DFT results

1. PdBi in P63/mmc, (11-20) surface plane: DFT (r2SCAN) vacuum work function 4.38 eV
2. MgRhSb in F-43m, (110) surface: DFT (r2SCAN) vacuum work function 4.17 eV
3. SmNbB4 in P6/mmm, (11-24) surface plane: DFT (r2SCAN) vacuum work function 3.43 eV
4. MgIrSb in F-43m, (110) surface plane: DFT (r2SCAN) vacuum work function 4.19 eV
5. ScNi2In in Fm-3m, (110) surface, no spin: DFT (r2SCAN) vacuum work function 4.01 eV
6. Nb2PdAl3 in P63/mmc, (11-22) surface plane: DFT (r2SCAN) vacuum work function 4.34 eV
7. LiPrSb in P4/nmm, (111) surface plane: DFT (r2SCAN) vacuum work function 3.30 eV
8. A15 V3Sb in Pm-3n, (211) surface: DFT (r2SCAN) vacuum work function 4.04 eV
9. calcium ruthenium trioxide in Pnma, (100) surface plane: DFT (r2SCAN) vacuum work function 4.50 eV
10. LaYMn4Si4 in P4/mmm, (001) surface plane: DFT (r2SCAN) vacuum work function 2.11 eV
11. Nb2AlB6 in P6/mmm, (0001) surface plane: r2SCAN+rVV10 vacuum work function 4.81 eV
12. YZrN2 in R-3m, (10-14) surface plane: DFT (r2SCAN) vacuum work function 1.72 eV